Simulation summary

lithium copper gallium selenide LiCuGa₂Se₄ (I4̄2m)
functional: r2SCAN
bulk modulus B: 55 GPa

MgIrAgIn intermetallic (F4̄3m), point defect Ag_Ir⁰, 32-atom cell
functional: OFR2
electronic density of states near the Fermi level (within about 0.4 eV): 0.377 states/eV per atom

Ca₂AlGeP (P2₁/m)
functional: HSE03
calculated largest spacing between adjacent energy levels near the Fermi level: 0.324 eV
calculated E_LUMO − E_HOMO: 0.324 eV

Y3Pt12Sn (P4/mmm), neutral O interstitial, 32-atom cell
functional: r2SCAN
displacement d_max of the most displaced host atom: 0.152 Å

Pb₂GeTe₂Se (C2/c)
functional: LDA
me*: 0.10 m0

V6MoFe (P4/mmm), neutral Fe-on-V antisite (site 2 of 3), 32-atom cell
functional: PBEsol
electronic density of states near the Fermi level (within about 0.4 eV): 0.934 states/eV per atom

barium iron lead oxide Ba₃Fe₂PbO₉ (P3̄m1), point defect V_O⁰ (next to 2 Fe), 30-atom cell, from the pure elements
functional: PBEsol
defect formation enthalpy ΔHf: 1.53 eV

ordered PdSe₀.₂₅S₁.₇₅ (P3m1)
functional: vdW-DF3-opt1
remark: doubtful: it includes the strain energy of another functional's geometry
mixing enthalpy with respect to P3̄m1 PdSe₂ and P3̄m1 PdS₂: 1.436 meV/atom